Ni2RhZn (I4/mmm) was studied in r²SCAN, where its Js equals 0.36 T and its degree of spin polarisation at the Fermi energy equals -15 %.
Within HSE06, BiRbBr4 (C2/c, monoclinic) is found to have a calculated minimum direct band gap of 4.10 eV, a calculated band gap including spin-orbit coupling of 2.94 eV and a calculated min. direct gap (incl. SOC) of 3.00 eV.